Calculated properties

wurtzite GaN (P63mc), F on N's site next to P on N's site, charge +1, spin 1/2, about C1 symmetry, nucleus: Ga with 3 N at 1.91 to 1.94 Å, 2.96 Å from the atom with the most spin by PBEsol on HSE06 geometries (remark: this charge is never the stable one; the isotropic part lacks core polarization) => isotropic ⁶⁹Ga hyperfine coupling a 389 MHz, axial ⁶⁹Ga hyperfine coupling b (A∥ = a + 2b) 37.7 MHz